MgAu(110)/calcium oxide (100) by r²SCAN+rVV10 -> shortest interatomic distance across the interface 2.20 Å, interfacial dipole energy 2.30 eV
Ca3PN(100)/Na2HgO2(001), fit 2 by r²SCAN+rVV10 -> interfacial work of separation 0.590 J m⁻², shortest interatomic distance across the interface 2.27 Å, interfacial dipole energy 0.966 eV
rubidium hydride (100)/rhombohedral molybdenum disulfide (0001) heterojunction by r²SCAN+rVV10 with HSE06 band edges -> valence-band edge of RbH above that of MoS2 0.710 eV, conduction-band edge of RbH above that of MoS2 3.20 eV
nickel germanide (011)/SrSn(010) by r²SCAN+rVV10 -> interfacial work of separation 1.60 J m⁻², shortest interatomic distance across the interface 2.84 Å, contact potential across the interface 2.69 eV
gallium(III) selenide (010)/mercuric fluoride (110) by r²SCAN+rVV10 -> interfacial work of separation 1.39 J m⁻², shortest interatomic distance across the interface 1.83 Å, interfacial dipole energy -0.208 eV
Pnma Sb2Se3(100) on P-4m2 InGaP2(100) [zincblende (110)] by r²SCAN+rVV10 with HSE06 band edges -> valence-band edge of Sb2Se3 above that of InGaP2 -0.368 eV, conduction-band edge of Sb2Se3 above that of InGaP2 -0.808 eV
TiTaSi [Fddd] by r2SCAN meta-GGA -> bulk modulus K 190 GPa
Ru2B3(10-12)/AlGaN2(010) [wurtzite (10-10)] by r²SCAN+rVV10 (remark: this method failed a lab check: work of separation) -> interfacial work of separation 2.74 J m⁻²